(100) Sc₂NiAl₈ surface (#123), top layer 5 Al, then Sc₂NiAl₃; r2SCAN; work function: 4.52 eV